DFT results

rev-vdW-DF2 run on α-cristobalite SiO₂(101) with a single-silanol density of 4.9 nm⁻², band of the symmetric Ru-C stretch of C bonded to O and Ru (one mode per cell) at the reacting site before the step O-Ru(C5H5)(CO)2* + H2O → O-Ru(OH)(CO)2* + CpH (earlier: RuCpEt(CO)2 binds at O-H and loses Et as C2H6), lateral cell size 1.6 nm² (remark: not checked against measurements; less sure, as it couples to atoms that were held) finished: infrared intensity (per cell, field normal to the surface) = 0.0 km/mol